Ca1 O6 Pb2 Zr1 (space group F$\bar{4}$3m) by PBEsol → median energy of the optical transitions 5.875 eV
Ca1 Cd1 Mo2 O8 (space group I$\bar{4}$) by SCAN → median energy of the optical transitions 7.520 eV
Cd1 Hg3 Te7 Zn3 (space group R3m) by r²SCAN → median energy of the optical transitions 3.722 eV
Ca1 Pb1 Te2 (space group P4/mmm) by WC → median energy of the optical transitions 2.229 eV
cubic SrTiO$_3$ (space group Pm$\bar{3}$m), +4.5% shear strain between [001] and [110] by HSE06+BSE → median energy of the optical transitions 5.856 eV
Mo1 O3 (space group Cc) by PBEsol → median energy of the optical transitions 4.481 eV
F4 Ge1 (space group I$\bar{4}$3m), at 3 GPa by HSE06+BSE → median energy of the optical transitions 13.44 eV
Li4CdN2 (space group C2/m) by HSE06+BSE → median energy of the optical transitions 4.173 eV
lithium niobate-type ZnGeO$_3$, -2.4% biaxial strain in the (11-20) plane by r²SCAN → median energy of the optical transitions 10.80 eV, energy relative to the unstrained cell 15.26 meV/atom, mean in-plane stress, positive in tension -10.67 GPa
Ag1 In1 Te2 (space group Pmc2$_1$) by B1WC → median energy of the optical transitions 4.406 eV
Au1 Cs5 O2 Te1 (space group P4/mmm), +1.5% uniaxial strain along [001] by SCAN+rVV10 → median energy of the optical transitions 6.016 eV
AgAlO2 (space group P63/mmc), +2.4% biaxial strain in the (11-20) plane, other dimensions held by MS0 → median energy of the optical transitions 4.708 eV, energy relative to the unstrained cell 16.28 meV/atom, mean in-plane stress, positive in tension 9.691 GPa